First-principles data

Task: estimate the GGA-PBEsol result for MoCrSm2O8 in I-4m2 (under uniaxial strain of +3% in the [001] direction).
Answer: a 7.311 Å, unit-cell parameter c 6.666 Å, D_calc 5.374 g/cm^3, ⟨dNN⟩ 1.843 Å, shortest center-to-vertex distance in the Cr coordination polyhedron 1.699 Å and longest center-to-vertex distance in the Cr coordination polyhedron 1.699 Å